Simulation summary

formula & space group & case & method & isotropic ¹⁷O hyperfine coupling a [MHz] & axial ¹⁷O hyperfine coupling b (A∥ = a + 2b) [MHz] & net spin on the atom (in its Voronoi cell) [electrons] \\
\hline
monoclinic HfO2 & P21/c & F on O's site next to Y on Hf's site, charge +1, spin 1/2, on the O site with 3 Hf at a mean 2.08 Å, about C1 symmetry, nucleus: O with 3 Hf at 2.04 to 2.16 Å, 2.83 Å from the atom with the most spin & DD-PBE0 on HSE06 geometries & -6.07 & -7.03 & 0.040 \\